Simulation summary

ordered MoS1.5Te0.5 (space group C2/m), neutral molybdenum monovacancy (V_{Mo}) (next to 4 S and 2 Te), 24-atom simulation cell / r2SCAN+rVV10 / average nearest-neighbor outward relaxation at the defect site -0.007 Å / maximum displacement of a host atom from its unrelaxed position 0.490 Å
(11-20) intermetallic CoCu3 surface (space group P-6m2), film 5.0 angstroms in thickness / r2SCAN / work function 4.39 eV